PdH (palladium hydride) (Fm-3m, no. 225); r²SCAN; nearest neighbours (Pd–H): 2.05 Å
Ga3 Mn1 Zr4 (Pmm2, no. 25); r²SCAN; nearest neighbours (Ga–Ga): 2.52 Å; nearest neighbours (Mn–Ga): 2.55 Å; nearest neighbours (Zr–Ga): 2.81 Å; nearest neighbours (Zr–Mn): 2.81 Å
Cu3 Ni2 (R-3m, no. 166); r²SCAN; nearest neighbours (Cu–Cu): 2.49 Å; nearest neighbours (Ni–Ni): 2.49 Å
SmPd2Ge (Pnma); r²SCAN; nearest neighbours (Pd–Ge): 2.53 Å; nearest neighbours (Sm–Pd): 3.04 Å
Al1 Au2 Sc3 (P4/mmm, no. 123); r²SCAN; nearest neighbours (Sc–Au): 2.86 Å; nearest neighbours (Sc–Al): 2.94 Å
Ni2 Pt3 Ta3 (Immm, no. 71); r²SCAN; nearest neighbours (Ta–Ni): 2.59 Å; nearest neighbours (Ni–Pt): 2.67 Å; nearest neighbours (Ta–Pt): 2.79 Å
Sb2O3 (Fd-3m); r2SCAN+rVV10; nearest neighbours (Sb–O): 1.98 Å
Ni1 Rh1 Sn1 Ti1 (F-43m, no. 216); r²SCAN; nearest neighbours (Ni–Sn): 2.69 Å; nearest neighbours (Ti–Ni): 2.69 Å; nearest neighbours (Ti–Rh): 2.69 Å
Cr1 O6 Os1 Pa1 (P-31c, no. 163); r2SCAN+U; nearest neighbours (Cr–O): 2.00 Å; nearest neighbours (Os–O): 2.02 Å; nearest neighbours (Pa–O): 2.18 Å
C16H17NSi (P2_1/m, no. 11); r2SCAN+rVV10; nearest neighbours (H–C): 1.08 Å; nearest neighbours (N–C): 1.32 Å; nearest neighbours (C–C): 1.36 Å; nearest neighbours (Si–C): 1.88 Å
O6 Rh1 Sc1 Sr2 (Fm-3m, no. 225); r²SCAN; nearest neighbours (Rh–O): 1.93 Å; nearest neighbours (Sc–O): 2.05 Å; nearest neighbours (Sr–O): 2.82 Å
Ag4 Ca1 In2 (R-3m, no. 166); r²SCAN; nearest neighbours (Ag–In): 2.81 Å; nearest neighbours (Ca–Ag): 3.24 Å
Mn3 Nb4 Ru1 (Pmmm, no. 47); r²SCAN; nearest neighbours (Nb–Mn): 2.59 Å; nearest neighbours (Nb–Ru): 2.67 Å
In1 Pa1 Pd6 (P4/mmm, no. 123); r²SCAN; nearest neighbours (Pa–Pd): 2.85 Å; nearest neighbours (Pd–Pd): 2.85 Å; nearest neighbours (Pd–In): 2.88 Å
Ti3 V1 Zn2 (P4/mmm, no. 123); r²SCAN; nearest neighbours (Ti–Zn): 2.71 Å; nearest neighbours (Ti–V): 2.73 Å
La3 O3 Sn1 (C2/m, no. 12); r²SCAN; nearest neighbours (La–O): 2.34 Å; nearest neighbours (La–Sn): 3.45 Å